DFT results

r2SCAN+U gives InWO4 (Cmmm) (remark: the magnetic order is undecided) a net magnetic moment μ of 0.17 μ_B/atom.
HSE06+D3 predicts that LuAgP2S6 (P-31c) has a computed E_gap of 3.27 eV.
r2SCAN+rVV10 predicts that PbYBiZrO6 (P-1) has an E_f of -2.69 eV/atom.
r²SCAN predicts that Ni5Ag7Zn2Al2Ge2 (P4/mmm, #123) (spin-orbit: if heavy) has a r2SCAN resistivity of a square wire of width 8 nm at 300 K, including any spin-orbit correction of 22.2 μΩ·cm.
a calculation of effective masses (r2SCAN on HSE06+D3's structure, without spin-orbit coupling) predicts that NaLiTe (P4/nmm, #129) has a vertical energy spacing from the valence band edge to the next band below of 0.00 eV.
r²SCAN gives NaNb2CS2 (P63/mmc, #194) (spin-orbit: if heavy) an ω_log (r2SCAN, with any SOC correction) of 17.9 meV, a defect-free London length λ_L calculated with r2SCAN, including the spin-orbit correction if any of 66 nm, a ξ_0 (clean limit, r2SCAN + any SOC correction) of 178 nm, a relative spread of the superconducting gap over the Fermi surface (r2SCAN, with any SOC correction) of 25 % and an electron–phonon coupling constant times mean square phonon energy (r2SCAN, including any spin–orbit correction) of 346 meV².
r2SCAN+rVV10 gives BeAlB (F-43m, #216) an average volume per atom of 10.1 Å³ per atom.
HSE06 gives matlockite-type CaBrF a computed smallest direct band-gap energy E_g,dir of 6.60 eV and a computed band gap with SOC of 6.43 eV.
a model fitted to full electron-phonon transport (PBEsol, on bands fitted to HSE06's) gives Ba2Pd(PO4)2 (C2/m) (remark: not converged) a maximum n-type power factor (direction-averaged, from a model fitted to full matrix elements) of 2.4 μW/(cm K²).
r²SCAN gives Lu3Mg2AlTi2O12 (I41/acd, #142) a net magnetic moment μ of 0.00 μ_B/atom.
Boltzmann equation in r2SCAN+U, with V's mass set to 184 predicts that Ca4VO5 (I4/m, #87) (temperature: 300, mass of: V, mass: 184.0) (remark: without scattering by spins) has an average lattice thermal conductivity at 300 K (BTE, r2SCAN+U) with the atomic mass of one element changed of 10.35 W m⁻¹ K⁻¹, a phonon thermal conductivity κ_ph in the best heat-conducting direction at 300 K with the mass of one atomic species altered (Boltzmann transport, r2SCAN with a Hubbard U correction) of 10.98 W m⁻¹ K⁻¹, a lowest directional κ_L at 300 K (r2SCAN+U, phonon BTE, one element's mass altered) of 10.04 W m⁻¹ K⁻¹, a r²SCAN+U Boltzmann-transport phonon thermal conductivity anisotropy factor (maximum/minimum) at 300 K with one element's atomic mass altered of 1.09, an average κ_L without isotope scattering at 300 K (r2SCAN+U BTE, one element's mass changed) of 10.44 W m⁻¹ K⁻¹ and an a-axis lattice thermal conductivity at 300 K (BTE, r2SCAN+U, atomic mass of one element modified) of 10.04 W m⁻¹ K⁻¹.
r²SCAN gives La2Dy3Ge4 (P21/c, #14) a minimum over directions of the r2SCAN phonon-limited resistivity ρ at 300 K of 180.53 μΩ·cm.
r2SCAN+rVV10 gives K6Na2LiSb3Se6S6 (Fmm2, #42) an E_f of -1.01 eV/atom.
r²SCAN predicts that the (101) surface of tetragonal WSi2 (I4/mmm) has a work function of 5.12 eV. As measured, WSi2 (I4/mmm) has a work function of 4.62 eV.
r²SCAN gives Bi2MgO6 (P42/mnm, #136) a κ_L along a at 300 K (BTE, r2SCAN) of 13.26 W m⁻¹ K⁻¹, a b-axis lattice thermal conductivity at 300 K from the Boltzmann transport equation with r2SCAN of 13.26 W m⁻¹ K⁻¹, a lattice thermal conductivity along [001] at 300 K obtained by solving the BTE with r2SCAN force constants of 13.79 W m⁻¹ K⁻¹, a mean free path above which phonons carry half of the heat at 300 K (Boltzmann transport, r²SCAN) of 73.9 nm, a mean κ_lat at 300 K with no phonon–isotope scattering (r2SCAN phonon BTE) of 13.48 W m⁻¹ K⁻¹ and a four-phonon contribution to the total scattering rate of heat-carrying phonons at 300 K (BTE, r2SCAN) of 4.9 %.
HSE06 predicts that Rb8In27Sb19 (P-4) has a computed E_gap of 0.45 eV.